{"compound": "ordered Si0.5Sn0.25Ge0.25", "space_group": "P31m, No. 157", "method": "DFT-PBE", "remark": "doubtful: it includes the strain energy of another functional's geometry", "energy of mixing ΔE_mix (reference states: SiGe and SiSn, both in space group P-6m2) [meV atom⁻¹]": 11.06}
{"compound": "TaMo3N4", "space_group": "P-3m1", "method": "PET-OMAD-S (machine-learned potential)", "cell volume per atom [Å3/atom]": 10.0}
{"compound": "InGaAl3As5", "space_group": "Imm2", "method": "DFT-PBEsol", "lattice constant a [Å]": 4.070, "cell length b [Å]": 4.073, "lattice constant c [Å]": 28.77, "calculated density [g/cm3]": 4.456, "mean NN distance [Å]": 2.478, "minimum interatomic distance [Å]": 2.458}
{"compound": "(100) marcasite-type RuSb2 surface", "space_group": "Pnnm, No. 58", "system": "9.0 Å film", "method": "PET-OMat-S (machine-learned potential)", "surface energy γ [J/m^2]": 1.54}
{"compound": "ordered Cs0.5K0.5Br", "system": "(11-20) film, about 7 Å thick, with Na for the outermost Cs", "method": "DFT-PBEsol", "ionization potential [eV]": 5.99}
{"compound": "LaLuTaNbO8", "space_group": "P2, No. 3", "method": "DFT-PBEsol", "ΔEf [eV atom⁻¹]": -3.27}
{"compound": "(110) Al3PN2 surface", "space_group": "Cmc21, No. 36", "system": "10.1 Å film", "method": "DFT-PBE", "conduction band minimum below the vacuum level [eV]": 3.42}
{"compound": "ordered In0.5Ga0.5As0.5Sb0.5", "space_group": "Pmm2, No. 25", "system": "Cd_In, under -1.5% of biaxial strain in the (001) plane ({001} on the underlying tetragonal axes), 12.5% Cd", "method": "DFT-PBEsol", "lattice constant a [Å]": 4.226, "cell length b [Å]": 4.260, "lattice constant c [Å]": 6.256, "average distance from the impurity site to the 4 nearest atoms [Å]": 2.683, "relative change in mean atomic volume [%]": 0.622}
{"compound": "HfSSe", "space_group": "P-3m1", "system": "sheet, 1 layer", "method": "DFT (LDA)", "ionization potential [eV]": 5.88}
{"compound": "Mg4SeTe3", "space_group": "P3m1", "system": "neutral Mg vacancy (site 3 of 4), under -1% of biaxial strain in the (0001) plane (on the ordered crystal's own axes), 32-atom cell", "method": "DFT (r2SCAN)", "remark": "doubtful: the moment doesn't fit the electron count, so bands are partly filled on this k-mesh", "total spin moment per cell [Bohr magnetons]": 1.777, "largest local spin magnetic moment μ_spin [Bohr magnetons]": 0.287}
{"compound": "ordered ZnS0.6Se0.4", "space_group": "R3m, No. 160", "method": "DFT-PBE", "lattice constant a [Å]": 3.925, "lattice constant c [Å]": 48.20, "calculated density [g/cm3]": 4.501, "mean NN distance [Å]": 2.385, "minimum interatomic distance [Å]": 2.350}
{"compound": "(100) CaCo2P2 surface", "space_group": "I4/mmm, No. 139", "system": "7.6 Å film", "method": "DFT (LDA)", "D(E) averaged from about 0.2 eV below to about 0.2 eV above EF [states/eV per atom]": 0.537, "largest local spin magnetic moment μ_spin [Bohr magnetons]": 0.000}
{"compound": "MgCdS2", "system": "(11-20) film, about 8 Å thick ({110} on the underlying cubic axes), with Te for the outermost S", "method": "HSE06@PBE", "ionization potential [eV]": 5.50}
{"compound": "(001) PdNi5 surface", "space_group": "P2/m, No. 10", "system": "6.1 Å film", "method": "DFT-PBEsol", "magnetic moment [μB/atom]": 0.65}
{"compound": "rhombohedral Sb2Se3", "space_group": "R-3m, No. 166", "system": "sheet, 1 layer", "method": "HSE06+D3(BJ)", "theoretical band gap [eV]": 1.04, "lab value": "bulk Sb2Se3 (orthorhombic, Pnma): band gap 1.2 eV (0 K, approximate)"}
{"compound": "HfNbZr4Ti2Si8", "space_group": "Pm, No. 6", "method": "PW91", "remark": "doubtful: it includes the strain energy of another functional's geometry", "energy of mixing ΔE_mix (reference states: HfZr2TiSi4 and NbZr2TiSi4, both in space group Pm) [meV atom⁻¹]": -4.151}